Br migration by the interstitial mechanism in TiO2 [I41/amd] (anatase, charge -1) was studied in r²SCAN, where its 2D migration barrier in the (0 0 1) plane equals 0.82 eV and its migration barrier ΔE_m in all three dimensions (upper limit) equals 1.23 eV.
N_i diffusion in ZnO (zinc oxide) (charge state +1, unpaired electrons: 2) was studied in RPA+ on HSE06's orbitals (remark: this method missed its lab check), where its energy barrier for migration in three dimensions equals 2.80 eV.
Within RPA+ on HSE06's orbitals, H_i diffusion in BN (boron nitride) (hexagonal, charge state -1) (remark: this method missed its lab check) is found to have a migration energy barrier E_m within the (0 0 1) plane of 0.44 eV.
Fe migration by the interstitial mechanism in AlN (wurtzite, charge 0, unpaired electrons: 2) was studied in RPA+ on HSE06's orbitals (remark: 2 of the search's elastic bands or relaxations gave no result, which could hide a lower path; r2SCAN's value in the smaller cell, where this and the later corrections are taken, differs from the larger cell's by 0.24 eV; this method missed its lab check), where its migration energy barrier E_m within the (0 0 1) plane equals 1.17 eV.
Al migration by the interstitial mechanism in GaN (wurtzite, charge +1) was studied in HSE06 (remark: this method missed its lab check), where its migration energy barrier E_m within the (0 0 1) plane equals 1.44 eV.
The Re–vacancy pair moving on the Ti sublattice in TiSi2 (titanium disilicide) [Fddd] (C54) was studied in r²SCAN (remark: In r2SCAN the search met a form with two or more host atoms on other elements' sites, 1.6 eV under the path's top), where its 3D migration energy barrier E_m equals 5.16 eV and its max. E_TS over solute jumps equals 5.16 eV.
Sr vacancy (v_Sr) diffusion in alpha-strontium metasilicate (ion charge: 2, path: the easiest) was studied in r2SCAN on a learned potential's paths, where its diffusion energy barrier equals 1.58 eV.
F_i diffusion in In2O3 (indium oxide) [Ia-3] (bixbyite, charge state -1) was studied in HSE06, where its 3D migration energy barrier E_m equals 1.78 eV.
Sb_i diffusion in Y3Al5O12 (YAG) [Ia-3d] (garnet, charge state -1) was studied in r²SCAN (remark: In r2SCAN a form with the displaced host atom further from the guest, or the host further rearranged, lies up to 0.4 eV below the lowest compact form; The lowest form's or the saddle's largest moves, in the smaller cell and then in HSE06, add up to over 0.8 Å, so HSE06's value is less sure), where its 3D migration energy barrier E_m equals 0.72 eV.
Within r²SCAN, Cu_i diffusion in GeO2 (germanium dioxide) [P4_2/mnm] (rutile, charge state +1) is found to have a migration barrier along [0 0 1] of 0.10 eV and a migration barrier ΔE_m in all three dimensions (upper limit) of 1.46 eV.
Within r²SCAN, Mn migration by the interstitial mechanism in GaSb [F-43m] (zinc-blende, charge +2, unpaired electrons: 5) is found to have a 3D migration energy barrier E_m of 0.41 eV.
Si migration by the vacancy mechanism in NdCoSi2 [Cmcm] (path: the easiest) was studied in r2SCAN on a learned potential's paths, where its diffusion energy barrier equals 1.97 eV.
K_i diffusion in ZnS (zinc sulfide) [F-43m] (zinc-blende, charge state +1) was studied in r²SCAN (remark: The lowest form's or the saddle's largest moves, in the smaller cell and then in HSE06, add up to over 0.8 Å, so HSE06's value is less sure), where its 3D migration energy barrier E_m equals 0.28 eV.
Within r²SCAN, Cu_i diffusion in BeO (beryllium oxide) (wurtzite, charge state +1) (remark: this method missed its lab check) is found to have a migration energy barrier E_m within the (0 0 1) plane of 0.41 eV.
Within r²SCAN, Ti_i diffusion in GaAs (gallium arsenide) (charge state +1, unpaired electrons: 3) is found to have a 3D migration energy barrier E_m of 1.54 eV.
Within r²SCAN, Cr_i diffusion in SnO2 (tin dioxide) [P4_2/mnm] (rutile, charge state +3, unpaired electrons: 3) (remark: By the program's test, r2SCAN's top is a crossing of two electronic states, and not a smooth saddle) is found to have a migration barrier along [0 0 1] of 1.75 eV and a migration barrier ΔE_m in all three dimensions (upper limit) of 2.55 eV.
The N–vacancy pair moving on the Se sublattice in ZnSe (zinc selenide) (charge state -1) was studied in r²SCAN, where its 3D migration energy barrier E_m equals 2.81 eV and its max. E_TS over solute jumps equals 2.81 eV.
Ag_i diffusion in MgO (magnesium oxide) (charge state +1) was studied in r²SCAN, where its 3D migration energy barrier E_m equals 0.09 eV.
Within HSE06, Zr_i diffusion in ordered Si0.5Ge0.5 [F-43m] (ordered zinc-blende, charge state 0, unpaired electrons: 2) is found to have a 3D migration energy barrier E_m of 2.16 eV.
Au_i diffusion in GaP (gallium phosphide) (charge state -1) was studied in CCSD(T) embedded in RPA+ (remark: HSE06's gap at that k-point is only 0.35 eV in one structure, and the RPA is unsure at small gaps; HSE06's own value at that k-point differs by 0.38 eV from that with the cell's usual sampling, so the defect's levels disperse or its state differs; The region's orbitals weren't clearly set apart from the rest in both structures, so the two regions may not be alike), where its energy barrier for migration in three dimensions equals 1.11 eV.
Within r²SCAN, Ru migration by the interstitial mechanism in LiTaO3 [R3c] (rhombohedral, charge +4, unpaired electrons: 2) (remark: In r2SCAN the search met a form with two or more host atoms on other elements' sites, 1.9 eV under the path's top) is found to have a 3D migration energy barrier E_m of 3.15 eV.
Cr_i diffusion in SiC (silicon carbide) [P6_3mc] (4H, charge state +1, unpaired electrons: 1) was studied in HSE06 (remark: If the spin changes on the way, to 3 unpaired electrons, the barrier in r2SCAN could be as low as 3.01 eV; If the spin changes on the way, to 3 unpaired electrons, the barrier in HSE06 could be as low as 3.01 eV; If the spin changes on the way, to 5 unpaired electrons, the barrier in r2SCAN in the smaller cell could be as low as 3.12 eV), where its 2D migration barrier in the (0 0 1) plane equals 3.40 eV.
Within r2SCAN on a learned potential's paths, Sn migration by the vacancy mechanism in BaSn5 [P6/mmm] (path: the easiest) is found to have a diffusion energy barrier of 0.43 eV.
Within RPA+ on HSE06's orbitals, the Cl–vacancy pair moving on the O sublattice in ZrO2 (zirconia) (monoclinic, charge state +3) (remark: this method missed its lab check) is found to have a migration energy barrier E_m within the (1 0 0) plane of 1.89 eV.